Computed values

We ran LAK on CoAu7Si2 [I4/mmm] (remark: doubtful) and found that its N(E) within ~0.2 eV of E_F is 0.329 states/eV per atom and its DOS spin polarization near E_F is -9.23 %.

When Mg5In [Amm2] is calculated with DFT (PBEsol), the θ_D from elastic constants is 282.9 K.

When In8Bi2AsP3 [Pm] is calculated with HSEsol+SOC, the calculated band gap is 0.00 eV.

We ran HSE06+D3(BJ) on Nb2Te9 [C2/c] and found that its calculated band gap is 0.85 eV.